cadmium manganese chloride Cd3MnCl8 (R-3m) by r2SCAN+U+rVV10 => mh* (ab plane) 2.5 m₀, c-axis hole effective mass 2.6 m₀